DFT results

Compound & Symmetry & System & Method & q$_{Bader}$(P) [e] & P Bader volume [Å3] \\
\hline
cubic Mo (molybdenum) & Im-3m & P at a vacancy trap site, P in 14-fold Mo coordination & r2SCAN meta-GGA & -1.01 & 16.8 \\